We ran HSE06 on the Ba₈Ca (1 1 0) surface (I4/mmm) (9.0 Å film) and found that its work function is 2.29 eV.
We ran r2SCAN on the (11-20) surface of Mg2YPd4Al (R-3m) (4.5 Å film) and found that its work function is 3.57 eV.
We ran BEEF-vdW on the In₅Ge (0 1 0) surface (Cmmm) (8.2 Å film) and found that its work function is 4.03 eV.
We ran HSE06 on the (010) surface of Ag2Te2S (C2/m) (8.5 Å film) and found that its work function is 5.26 eV.
When Te substituting for Cl in a sheet of CaZnAsCl (1 in 8) is calculated with r2SCAN (remark: doubtful), the work function is 5.15 eV.
When the CaScCu₂Ge₂ (112̄0) surface (P3̄m1) (8.4 Å film) is calculated with HSE06, the work function is 3.98 eV.
When the La₃FeC₃ (0 0 1) surface (Cmcm) (10.9 Å film) is calculated with HSE06 (remark: doubtful), the work function is 2.97 eV.
When the RuPtO₄ (0 1 0) surface (P2₁/c) (9.0 Å film) is calculated with r2SCAN, the work function is 6.37 eV.